{"compound": "TiSiO4", "space_group": "Pmc2_1, no. 26", "method": "WC", "remark": "doubtful", "me* [m₀]": 2.41}
{"compound": "Y3In2Al3N8", "space_group": "Cm", "method": "DFT-PBE", "me* [m₀]": 0.48}
{"compound": "aluminum tantalum oxide (AlTaO4)", "space_group": "I4_1md, no. 109", "method": "mBJ", "remark": "doubtful", "me* [m₀]": 1.81}
{"compound": "tin zinc selenide (SnZnSe2)", "space_group": "R3m, no. 160", "system": "sheet, 2-layer", "method": "PBE+D3(BJ)", "me* [m₀]": 0.43}
{"compound": "Sn3Se2S4", "space_group": "P-1, no. 2", "system": "sheet, 2-layer", "method": "DFT (LDA)", "remark": "doubtful", "me* [m₀]": 0.35}
{"compound": "MgGeSn2O6", "space_group": "R3", "method": "DFT-r2SCAN", "me* [m₀]": 0.75}
{"compound": "Sc2AlIn2GaN6", "space_group": "C2, no. 5", "method": "DFT (LDA)", "remark": "doubtful", "me* [m₀]": 0.63}
{"compound": "Sb2S3", "space_group": "R-3m, no. 166", "system": "sheet, 1 ML", "method": "rev-vdW-DF2", "me* [m₀]": 0.16}
{"compound": "ordered Mg0.5Zn0.5Bi2O6", "space_group": "Pm, no. 6", "method": "DFT-r2SCAN", "me* [m₀]": 0.34}
{"compound": "As2Si3O9", "space_group": "P6_3/m, no. 176", "system": "sheet, 2-layer", "method": "PBE+D3(BJ)", "me* [m₀]": 4.85}
{"compound": "LaYO2I2", "space_group": "Imma, no. 74", "method": "r²SCAN+rVV10", "remark": "doubtful", "me* [m₀]": 1.21}
{"compound": "ordered Al0.5Ga0.5P0.25As0.5Sb0.25", "space_group": "P2, no. 3", "method": "DFT-r2SCAN", "me* [m₀]": 0.14}
{"compound": "ordered Sc1.5Al1.5BN4", "space_group": "Pm, no. 6", "method": "DFT-PBEsol", "me* [m₀]": 0.46}
{"compound": "ordered Al0.5Sc0.25Ga0.25N", "space_group": "Cm, no. 8", "method": "DFT (LDA)", "me* [m₀]": 0.52}
{"compound": "ordered In0.5Ga0.5Se0.5Te0.5", "space_group": "R3m, no. 160", "system": "sheet, 1 ML", "method": "PBE+D3(BJ)", "me* [m₀]": 0.15}
{"compound": "Bi2PCl2I", "space_group": "Pmn2_1, no. 31", "method": "PBE+D3(BJ)", "me* [m₀]": 0.51}